[PBE] Ir3Si5Th2 (Ibam): computed band gap = 0.00 eV
[HSE06] wurtzite BP: computed band gap = 1.68 eV; vs experiment: BP (zinc blende, F-43m): band gap = 1.97 eV (single crystal, 298 K, indirect, electroluminescence)